| Crystal | Space group | System | Method | Remark | Result |
|---|---|---|---|---|---|
| zinc-blende ZnSe | - | Ge replacing Zn (Ge_Zn), q = +2, n_def = 1 × 10²⁰ cm⁻³, no scattering by free carriers | HSE06 (partly with r²SCAN force constants) + T-matrix and Boltzmann transport | the same calculation in r2SCAN missed its lab check on dopants that give free carriers; the defect's scattering is probably a little low; the change in the bonds probably reaches beyond the atoms calculated | lattice thermal conductivity reduction at room temperature 22 %; 300 K thermal resistivity rise due to defects 16 m K/kW |
| freestanding (001)-oriented monoclinic Hf0.5Zr0.5O2 (P21/c) thin film with a thickness of 6 cation layers | - | layer-ordered Hf/Zr, (2×1) surface cell, no adsorbates, 2 Sc on Hf sites with 1 O vacancy per 53 Å² cell, dopants in the first cation layer on the face with the lower pre-doping vacuum level | r²SCAN+rVV10 | not checked against measurements | mean doping-induced bond-vector change in cation layer 1 from the face with the higher pre-doping vacuum level 0.01 angstrom; mean doping-induced bond-vector change in cation layer 2 from the face with the higher pre-doping vacuum level 0.01 angstrom; mean doping-induced bond-vector change in cation layer 3 from the face with the higher pre-doping vacuum level 0.02 angstrom; mean doping-induced bond-vector change in cation layer 4 from the face with the higher pre-doping vacuum level 0.04 angstrom; mean doping-induced bond-vector change in cation layer 5 from the face with the higher pre-doping vacuum level 0.12 angstrom; mean doping-induced bond-vector change in cation layer 6 from the face with the higher pre-doping vacuum level 0.59 angstrom |
| near-interfacial V_O defect with one N atom added, a-Al2O3 on a-InGaZnO4 | - | 2.0 angstroms inside the Al2O3 (amorphous) from interface 2 | HSE06 | one site in one model; the passivant doesn't stay bonded at the defect | total spin moment in charge state +5 0.00 μ_B; distance from the N atom to its nearest bonded neighbor, O, in the +5 charge state 1.224 angstrom; IAO partial charge on N (charge state +5) 0.38 e |
| reaction Ni(CO)4* → Ni(CO)3* + CO* on the Ni/Si termination of NiSi(111) precovered by N(CH3)2 at 2.6 per nm² | - | slab cell with a surface area of 1.16 nm² | harmonic transition-state theory on r²SCAN+rVV10//rev-vdW-DF2 | the same calculation in rev-vdW-DF2 missed its lab check on clean surfaces' barriers; the layer rearranges into a higher form than its reference, and a lower one may exist; may be too fast, as any rise to the separated fragments isn't counted | log10 of the forward rate constant in s⁻¹ at 200 °C 9.1; log10 of the forward rate constant in s⁻¹ at 300 °C 9.2; log10 of the forward rate constant in s⁻¹ at 400 °C 9.2 |
| aqueous cleavage of the Ti-N bond of Ti(NH2)3-NHTi(NH2)3 (a cluster model of a nitrogen-rich nitride of Ti) by HF2⁻ | - | 3 additional explicit H₂O, etchant at 1 mol L⁻¹, path starting with binding of the new group at the metal center | ωB97M-V/SMD//B3LYP-D4 | this method missed its lab check; rough, as its top isn't a saddle; the metal has fewer neighbors than in many solids, so may react far more easily than its film; the metal may hold too few waters; ωB97M-V's barriers on metals are below measured ones; forms with a further bridge, which can be much lower, were left out | gas-phase electronic term ΔE‡_gas of the Gibbs energy of activation at 25 °C 48.1 kJ/mol; solvation contribution to the Gibbs free energy of activation (implicit solvent, 25 °C) 12.2 kJ/mol; ΔZPE‡ at 25 °C -14.9 kJ/mol; thermal enthalpy contribution to ΔG‡ at 25 °C 1.9 kJ/mol; −TΔS contribution to ΔG‡ at 25 °C -5.7 kJ/mol |
| Ir(111)/Pca2_1-Hf0.5Zr0.5O2(111)/Ir(111) junction in short circuit | - | 6 cation planes thick, ordered alloy, fcc Ir strained to fit the film, abrupt single-domain model, polarization counted from cubic fluorite, polarized from bottom to top, with one O vacancy just above cation plane 1 from the bottom (by its place in the cubic fluorite), on a site that is threefold in the bulk, one per 45 Å², neutral cell, planes counted from the interface that the polarization points away from | r²SCAN+rVV10 | not checked against measurements | mean QTAIM charge of the cations in cation plane 1 2.53 e; mean QTAIM charge of the cations in cation plane 2 2.67 e; mean QTAIM charge of the cations in cation plane 3 2.67 e; mean QTAIM charge of the cations in cation plane 4 2.67 e; mean QTAIM charge of the cations in cation plane 5 2.67 e; mean QTAIM charge of the cations in cation plane 6 2.55 e |
| CH3CH2O adsorbed on Ru(0001) precovered with 1.3 cod per nm² | - | 1.59 nm² cell, cod: 1,5-cyclooctadiene | rev-vdW-DF2 | - | Bader charge on the adsorbate (net) -0.51 e; adsorption-induced work function shift Δφ -0.25 eV; top harmonic vibrational frequency of the adsorbed species 3001 cm^-1 |
| otherwise clean GaP(110) surface | - | reaction H* + H* → H2(g) (recombinative desorption) at two bonded surface atoms (Ga-H and P-H), A_cell = 1.25 nm² | HSE06-D3(BJ)//r²SCAN+rVV10 | not checked against measurements | reaction energy to the separated products 0.54 eV |
| F-terminated amorphous HfO2 (6.7 F nm⁻²) | - | Cl atom (bonded to Ti, and to 2 Hf of the surface) of intact adsorbed TiCl4, surface concentration Γ = 0.84 nm⁻² | PBEsol ΔSCF on r²SCAN+rVV10 geometries | its lab check passed, but had no case like this; one small patch, and a learned potential made the glass; the surface is metastable, as it has a lower form; a bond of the surface opens | Cl 2p3/2 core ionization energy (relative to the vacuum level of the surface with no adsorbate, calibrated using one experimental peak) 204.67 eV |
| H adsorbed on clean GaN(10-10), coverage 12.2 nm⁻² | - | reaction H(g) → H(surface), 0.99 nm² slab cell | r²SCAN+rVV10 | not checked against measurements | average reaction energy from zero to this coverage -3.28 eV |
| h-BN | P63/mmc | Al on B's site next to N on B's site, at the measured lattice, charge -1, spin 1/2, about C1 symmetry, nucleus: N with 3 B at 1.44 to 1.50 Å, 1.5 Å from the atom with the most spin | PBEsol on HSE06 geometries | this charge is never the stable one; a lower, rearranged state exists | isotropic hyperfine parameter A_iso of ¹⁴N 21.8 MHz; ¹⁴N dipolar HFCC A_dip (A∥ = A_iso + 2A_dip) 3.54 MHz; quadrupolar coupling constant CQ for nitrogen-14 0.93 MHz; site spin magnetisation (Voronoi-cell integration) 0.076 electrons |
| a-In–Ga–Zn–O with cation ratio In:Ga:Zn = 3:1:1 | - | O atom (neighbours In at 2.04 Å (which has 4 O), In at 2.05 Å (6 O), In at 2.10 Å (5 O)), defect-free, melt-quenched sample 6 | LAK ΔSCF on r²SCAN geometries | not checked against measurements; a learned potential made the glass | O 1s core-level binding energy shift relative to the O average in the defect-free film 0.26 eV |
| α-aluminum oxide | R-3c, #167 | Y-Y pair (Y_Al–Y_Al), charge +1, spin 1/2, about C1 symmetry, nucleus: Al with 6 O at 1.85 to 1.97 Å, 1.88 Å from the atom with the most spin | DD-PBE0 on HSE06 geometries | - | ²⁷Al CQ 1.64 MHz; site spin magnetisation (Voronoi-cell integration) -0.006 electrons |
| ferroelectric lithium tantalate | R3c, #161 | Pd replacing Li (Pd_Li) | DD-RSH-CAM | a further charge may be stable | max. stable charge state q 3 e; lowest charge state that is stable -1 e |
| a-In–Ga–Zn–O with cation ratio In:Ga:Zn = 1:3:6 | - | O atom (bonded to 1 In, 2 Ga and 1 Zn; 3.03 Å from the defect) at an O vacancy holding one H (charge -1; as H on metal; the missing O was bonded to 2 Ga and 1 Zn; nearest metals Ga at 1.7 Å, Zn at 1.9 Å, Ga at 2.5 Å, Zn at 3.2 Å and Ga at 3.3 Å) | HSE06 on r²SCAN geometries | such values missed their lab check; a learned potential made the glass; it may ionize in a larger cell; metals trap two of the electrons, and in HSE06 such forms are almost never as stable as charge +1 | ¹⁷O C_Q -4.39 MHz |
| GaSb(110) surface without adsorbates | - | reaction GaCl3(g) → GaCl2* + Cl* (dissociative adsorption; GaCl2 goes to the Sb atom and Cl to the Ga atom) at two bonded surface atoms (bare Ga and bare Sb), in-plane supercell area 1.58 nm² | r²SCAN+rVV10 | - | q_Bader of the reacting Sb atom at the TS -0.34 e; q_Bader of the reacting Cl atom at the TS -0.64 e |
| m-zirconium dioxide | - | Ti replacing Zr (Ti_Zr), net spin moment: 1 μB for charge +1, 0 μB for charge 0 | HSE06 | the same atoms are lower as another defect; such energies were too low in their lab check | vertical PL energy, conduction band electron captured by the defect at q = +1 3.54 eV |
| the reaction Ir(cod)(Cp)* → Ir(cyclo[CCH2CH2CHCHCH2CH2CH])(Cp)* + H* on Ir(111) precovered with 1.2 (Cp) per nm² | - | 1.61 nm² cell, cod: 1,5-cyclooctadiene | rev-vdW-DF2 | this method missed its lab check on clean surfaces' barriers; any barrier to entering the layer is left out | transition-state energy relative to the gas-phase reactant -0.36 eV |
| zinc-blende gallium arsenide | F-43m, #216 | Si-vacancy pair (Si_As–V_As), spin state with total moment 1 μB for defect charge -1 and 0 μB for defect charge -2, metastable form of the defect at charge -1 | r²SCAN | one charge is never the lowest (negative U); the pair isn't bound at some charges; such values missed their lab check | Franck–Condon shift dFC in charge state -1, from the geometry of charge state -2 0.48 eV; Franck–Condon shift dFC in charge state -2, from the geometry of charge state -1 0.50 eV |
| β-silicon carbide | - | Al-H pair (Al_Si–H_i), 3C polytype, charge 0, Cs symmetry, local vibrational mode: the 3rd highest of 3, a bend or wag of H across its bond to C, in a phonon gap | RPBE at r²SCAN's lattice | its lab check passed, but had no case like this | harmonic wavenumber 679 cm^-1 |
| zirconium carbide | Fm-3m, #225 | Sn dissolved, rich limits from the elemental reference phases or the onset of spontaneous vacancy formation, neglecting secondary compound phases | RPBE on r²SCAN geometries | the same calculation in r2SCAN missed its lab check | equilibrium activation energy for diffusion by the C vacancy mechanism, relative to its most stable site (Zr-rich limit) 2.73 eV; equilibrium Ea for C-vacancy-assisted diffusion from the ground-state site, C-rich 5.36 eV |
| bare β-Ga2O3 (010) surface | - | C atom (bonded to 3 H and N; 2.6 Å above the adsorbate-free surface's top heavy atom; one of 5 alike) of intact adsorbed HfCp(NMe2)3, surface concentration Γ = 0.73 nm⁻² | PBEsol ΔSCF on r²SCAN+rVV10 geometries | its lab check passed, but had no case like this; the surface is metastable, as it has a lower form; partly dissociated, with a bond stretched by over 18%; a bond of the surface opens | C 1s core ionization energy (relative to the vacuum level of the surface with no adsorbate, calibrated using one experimental peak) 291.31 eV |
| Ge dangling bond (backed by two Si and one Ge) with added SH near the interface of SiO2 on relaxed Si0.5Ge0.5(001) | - | depth in Si0.5Ge0.5 = 0.9 Å, relative to interface 1 | r²SCAN | one site in one model; shallow levels aren't counted; a lower structure may be missing | stable charge state q for EF anywhere in the Si0.5Ge0.5 band gap 0.00 e |
| amorphous oxide of In and Ga in the atomic ratio 2:1 | - | In atom (bonded to 6 O at 2.10 to 2.30 Å), defect-free, melt-quenched sample 8 | HSE06 on r²SCAN geometries | such values missed their lab check, which had only other elements; a learned potential made the glass | C_Q(¹¹⁵In) 243 MHz |
| near-interfacial V_O defect with one N atom added, a-SiO2 on a-InGaZnO4 | - | 3.3 angstroms inside the InGaZnO4 (amorphous) from interface 1 | TASK | one site in one model; a metastable level in HSE06; the glass itself may hold the carrier; the passivant doesn't stay bonded at the defect; includes a wider rearrangement of the stack; an unsure charge correction; the same calculation in HSE06 missed its lab check | E(+5/+4) − EV, with EV of amorphous InGaZnO4 2.46 eV |
| indium aluminum arsenide (In3AlAs4) | P-43m, #215 | Re replacing Al (Re_Al), chemically ordered alloy | HSE06 | spin-orbit coupling matters here, and is left out; less sure for a partly filled d or f shell | ε(0/+) − Ev 0.54 eV; donor ionization energy (0/+) 0.50 eV |
| nitrided SiO2 on the polar faces of 4H-SiC | - | Si atom (bonded to 2 O at 1.65 to 1.69 Å, 1 N at 1.76 Å and 1 C at 1.90 Å; 1.9 Å from the defect's centre; 2.1 Å into the amorphous SiO2 from the interface at the Si face (0001) of 4H-SiC) at an O vacancy (charge +1; spin moment 1 μB; 2.0 Å into the amorphous SiO2 from the interface at the Si face (0001) of 4H-SiC) in a stack | HSE06 | one small model of the interface; atoms move off their sites; the carrier is trapped on other atoms nearby | ground-state Si partial charge from intrinsic atomic orbitals 1.56 e |
| wurtzite ZnO | P63mc | Si on Zn's site next to Sn on Zn's site, in its lowest form at each charge | r²SCAN | not checked against measurements | ΔV_rel (q = +2, EF = EV) 11.4 Å3; relaxation volume (charge state +2, electron reservoir at the CBM) 14.7 Å3; dE_f/dε_∥ ((001) biaxial strain, tension positive, charge state +2, EF = E_VBM) -76 meV/%; strain derivative of the defect formation energy for uniaxial stress along [100] (tensile strain positive), charge state +2, EF at the VBM, minimum over defect orientations -32 meV/%; strain coefficient of the formation energy (tension positive) for uniaxial loading along [100] with free lateral relaxation, most positive over orientations, charge +2, Fermi level at EV 5 meV/% |
| amorphous oxide of In and Ga in the atomic ratio 1:2 | - | Ga atom (neighbours O at 1.95, 1.97, 1.98 and 2.12 Å; H at 1.59 Å; nearest metal Ga at 3.02 Å; 1.59 Å from the defect) at an O vacancy holding two H (charge 0; as two H on metals; the missing O was bonded to 3 Ga; nearest metals Ga at 1.9 Å, Ga at 2.3 Å, Ga at 2.4 Å, Ga at 2.9 Å and Ga at 3.0 Å) | r²SCAN ΔSCF | not checked against measurements; a learned potential made the glass | Ga 2p core-level binding energy shift relative to the Ga average in the defect-free film -0.13 eV |
| a-Si2N2O | - | reaction Si-N + HCl → Si-Cl + H-N of one molecule with one Si-N bond, one site chosen for a low TS energy: bond length 1.73 Å, Si under attack bound to 1 O and 3 N, departing N bound to 3 Si at 93° and 156° from the bond | r²SCAN+rVV10 | a learned potential made the glass | ZPE(pre-reaction complex) − ZPE(free molecule) − ZPE(empty glass) 0.07 eV |
| polar orthorhombic (Pca21) Hf0.5Zr0.5O2 with Sc on 12.5% of the cation sites and compensating vacancies on 3.12% of the O sites | - | (001) film at 0% biaxial strain, one quasi-random Hf14Zr14Sc4O62 cell | HSE06 on r²SCAN+rVV10 geometries | not checked against measurements | computed band-gap energy (counting any defect levels) 5.23 eV |
| vacancy-compensated Sr-doped Hf0.5Zr0.5O2 (monoclinic, P21/c) with 3.12% Sr on cation sites and 1.56% vacancies on O sites | - | on a (001) polar-phase template at 0% epitaxial strain, in its own energetically favored orientation, one Zr16Hf15SrO63 quasirandom configuration | HSE06 on r²SCAN+rVV10 geometries | not checked against measurements | energy referenced to the polar Pca21 film -42.2 meV per formula unit |